First-principles data

An Al-on-Zn substitution in ZnSnSi₂O₇ [No. 15] (1 out of 4) was studied in DFT-HSE06, where its calculated maximum gap around the Fermi energy equals 2.685 eV, its calculated energy of the lowest unoccupied state relative to the highest occupied state equals 1.229 eV, its net spin magnetic moment per cell equals 1 μ_B and its maximum local spin moment equals 0.225 μ_B. Within HSE06+D3(BJ), HfSn₂S₆ [No. 164] is found to have a calculated maximum gap around the Fermi energy of 2.023 eV and a calculated energy of the lowest unoccupied state relative to the highest occupied state of 2.023 eV. A Br-on-S substitution in a sheet of Mo₂SSe₂Te (with 16.7% bromine) was studied in DFT-HSE06 (remark: doubtful: the cells may be in different spin or electronic states, so their differences needn't come from the stated change), where its calculated maximum gap around the Fermi energy equals 1.546 eV and its calculated energy of the lowest unoccupied state relative to the highest occupied state equals 0.000 eV. bismuth platinate pyrochlore was studied in DD-RSH-CAM, where its calculated maximum gap around the Fermi energy equals 2.510 eV and its calculated energy of the lowest unoccupied state relative to the highest occupied state equals 2.510 eV.